| Formula | Symmetry | Case | Method | Combined contribution of all carbon atoms to the net spin magnetisation [electrons] | Combined contribution of all silicon atoms to the net spin magnetisation [electrons] |
|---|---|---|---|---|---|
| 4H-SiC | P63mc | Si on C's site, 4H polytype, charge +1, spin 1/2, on the quasi-cubic site of C, about C1 symmetry | DD-PBE0 on HSE06 geometries | 0.53 | 0.47 |